With r2SCAN, we obtain for KNaRhF6 [P312] a number of 3p electrons per potassium atom in filled states of 6.0, a centroid of the occupied K 3p PDOS (E_VBM = 0) of -10.96 eV, a number of 4d electrons per rhodium atom in filled states of 6.6, a centroid of the occupied Rh 4d PDOS (E_VBM = 0) of -3.28 eV, a number of 2p electrons per fluorine atom in filled states of 5.6 and a centroid of the occupied F 2p PDOS (E_VBM = 0) of -3.52 eV. With r2SCAN, we obtain for quadruple perovskite SrCu3Sn4O12 a number of 3d electrons per copper atom in filled states of 9.2, a centroid of the occupied Cu 3d PDOS (E_VBM = 0) of -2.00 eV, a number of 5s electrons per tin atom in filled states of 0.6, a centroid of the occupied Sn 5s PDOS (E_VBM = 0) of -7.35 eV, a number of 5p electrons per tin atom in filled states of 0.9 and a centroid of the occupied Sn 5p PDOS (E_VBM = 0) of -4.75 eV. Calculations on Na2VSiO4(CO3) [P21/m, #11] with r2SCAN+U yield a number of 3d electrons per vanadium atom in filled states of 2.9, a centroid of the occupied V 3d PDOS (E_VBM = 0) of -3.73 eV, a number of 3p electrons per silicon atom in filled states of 0.9, a centroid of the occupied Si 3p PDOS (E_VBM = 0) of -5.30 eV, a number of 2p electrons per carbon atom in filled states of 1.4 and a centroid of the occupied C 2p PDOS (E_VBM = 0) of -7.12 eV. With r2SCAN, we obtain for KGaF4 [Cmcm, #63] a number of 2p electrons per fluorine atom in filled states of 5.7 and a centroid of the occupied F 2p PDOS (E_VBM = 0) of -1.28 eV. Calculations on La3Co2Zn9 [Immm, #71] with r2SCAN yield a number of 3d electrons per zinc atom in filled states of 10 and a centroid of the occupied Zn 3d PDOS (EF = 0) of -7.38 eV. Calculations on Fe2InSnO6 [P1, #1] with r2SCAN+U yield a number of 5s electrons per tin atom in filled states of 0.7, a centroid of the occupied Sn 5s PDOS (E_VBM = 0) of -8.08 eV, a number of 5p electrons per tin atom in filled states of 0.9, a centroid of the occupied Sn 5p PDOS (E_VBM = 0) of -5.61 eV, a number of 2p electrons per oxygen atom in filled states of 5.1 and a centroid of the occupied O 2p PDOS (E_VBM = 0) of -4.17 eV. With r2SCAN+rVV10, we obtain for Sr5MnS6 [C2/m, #12] a number of 3d electrons per manganese atom in filled states of 5.3, a centroid of the occupied Mn 3d PDOS (E_VBM = 0) of -2.37 eV, a number of 3p electrons per sulfur atom in filled states of 5.4 and a centroid of the occupied S 3p PDOS (E_VBM = 0) of -1.48 eV. With r2SCAN+rVV10, we obtain for GeIrS4 [C2/m, #12] a number of 4s electrons per germanium atom in filled states of 1.3, a centroid of the occupied Ge 4s PDOS (EF = 0) of -8.86 eV, a number of 4p electrons per germanium atom in filled states of 2.2, a number of 5d electrons per iridium atom in filled states of 7.4, a centroid of the occupied Ir 5d PDOS (EF = 0) of -2.95 eV and a number of 3p electrons per sulfur atom in filled states of 4.4. Calculations on Pd8Al2Bi [Cm, #8] with r2SCAN yield a number of 6p electrons per bismuth atom in filled states of 3.0 and a centroid of the occupied Bi 6p PDOS (EF = 0) of -4.32 eV. With r2SCAN, we obtain for Pd9InSb2 [P4/mmm] a number of 4d electrons per palladium atom in filled states of 9.4, a centroid of the occupied Pd 4d PDOS (EF = 0) of -3.05 eV, a number of 5s electrons per indium atom in filled states of 1.2, a centroid of the occupied In 5s PDOS (EF = 0) of -6.09 eV, a number of 5p electrons per indium atom in filled states of 1.9 and a centroid of the occupied In 5p PDOS (EF = 0) of -3.98 eV. With r2SCAN+U, we obtain for K2Cu2TeO6 [C2/m, #12] a number of 3p electrons per potassium atom in filled states of 5.9, a centroid of the occupied K 3p PDOS (E_VBM = 0) of -12.30 eV, a number of 3d electrons per copper atom in filled states of 9.2, a centroid of the occupied Cu 3d PDOS (E_VBM = 0) of -3.14 eV, a number of 5s electrons per tellurium atom in filled states of 0.7 and a centroid of the occupied Te 5s PDOS (E_VBM = 0) of -9.31 eV. Calculations on AuBiSb [P213, #198] with r2SCAN+rVV10 yield a number of 5d electrons per gold atom in filled states of 9.5, a centroid of the occupied Au 5d PDOS (EF = 0) of -5.27 eV, a number of 6s electrons per bismuth atom in filled states of 1.9, a centroid of the occupied Bi 6s PDOS (EF = 0) of -11.04 eV, a number of 6p electrons per bismuth atom in filled states of 3.2 and a centroid of the occupied Bi 6p PDOS (EF = 0) of -3.11 eV. Calculations on La2Ir2Ag [Immm, #71] with r2SCAN yield a number of 5d electrons per lanthanum atom in filled states of 2.2, a centroid of the occupied La 5d PDOS (EF = 0) of -2.80 eV, a number of 4f electrons per lanthanum atom in filled states of 0.2, a centroid of the occupied La 4f PDOS (EF = 0) of -2.18 eV, a number of 5d electrons per iridium atom in filled states of 8.1 and a centroid of the occupied Ir 5d PDOS (EF = 0) of -2.47 eV. With r2SCAN, we obtain for KSnPS4 [P21/c, #14] a number of 3p electrons per sulfur atom in filled states of 4.6 and a centroid of the occupied S 3p PDOS (E_VBM = 0) of -2.63 eV. Calculations on RbH2AsO4 [Fdd2, #43] with r2SCAN yield a number of 4p electrons per rubidium atom in filled states of 6.0, a centroid of the occupied Rb 4p PDOS (E_VBM = 0) of -7.82 eV, a number of 1s electrons per hydrogen atom in filled states of 0.4, a centroid of the occupied H 1s PDOS (E_VBM = 0) of -6.26 eV, a number of 4s electrons per arsenic atom in filled states of 0.6 and a centroid of the occupied As 4s PDOS (E_VBM = 0) of -8.27 eV. Calculations on FePd9Bi2 [P4/mmm] with r2SCAN yield a number of 3d electrons per iron atom in filled states of 6.3, a centroid of the occupied Fe 3d PDOS (EF = 0) of -4.25 eV, a number of 4d electrons per palladium atom in filled states of 9.3, a centroid of the occupied Pd 4d PDOS (EF = 0) of -2.88 eV, a number of 6s electrons per bismuth atom in filled states of 1.7 and a centroid of the occupied Bi 6s PDOS (EF = 0) of -11.43 eV.